Computed values

We ran r2SCAN+D3(BJ)-ATM+SOC on Nb3Ru2Ta (space group Amm2, no. 38) and found that its formation energy per atom is -0.3 eV atom⁻¹. When the (10-10) CoIr5 surface (space group P-62m, no. 189) (4.0 Å film) is calculated with PBEsol+SOC (remark: not the ground state), the work function is 5.3 eV. We ran GGA-PBEsol on the (100) surface of HfPtNiZn (space group I-4m2) (4.0 Å film) and found that its theoretical E_gap is 0.0 eV. When Al5IrRh4 (space group P4/mmm, no. 123) is calculated with GGA-PBEsol, the DOS near EF (about ±0.4 eV) is 0.317 states/eV per atom. We ran r²SCAN on Fe4Ni3Pd2Pt (space group P4mm, no. 99) and found that its DOS near EF (about ±0.4 eV) is 0.773 states/eV per atom, its electron spin polarization in an energy window around EF is -56.63 % and its maximum local spin moment is 3.200 μ_B. We ran BEEF-vdW on the point defect Sn(Ga) (10-fold site) in Cu2Ga3Sc3 (space group Cmcm, no. 63) (1 in 18) and found that its DOS near EF (about ±0.4 eV) is 0.692 states/eV per atom. When the neutral point defect Ca(i) in Ag5Ca2Zn2 (space group P4/mmm, no. 123) (36-atom cell, from the pure elements) is calculated with PET-OMAD-S (machine-learned potential), the energy of formation is 1.3 eV. We ran HSE on the (100) Al2B2CoMn2 surface (space group Cmmm, no. 65) (5.7 Å film) (remark: doubtful: the cells may differ in a second way, such as a distortion that only some of them made, so their differences needn't come from the stated change) and found that its work function is 4.2 eV. We ran r2SCAN-L on Al substituting for Mg in MgGa2 (space group I4/mmm) (1 in 9) (remark: doubtful: it includes the strain energy of another functional's geometry) and found that its ΔE_sub is 0.4 eV. We ran GGA-PBEsol on Bi3In4Sb (space group I4mm, no. 107) and found that its V/N is 29 Å3/atom. When Sb substituting for Bi (11-fold site) in a sheet of CuBi (1 in 16) is calculated with GGA-PBEsol, the ΔE_sub is 0.0 eV. We ran HSE on Ti3MnRh2 (space group P4/mmm) and found that its DOS near EF (about ±0.4 eV) is 0.510 states/eV per atom.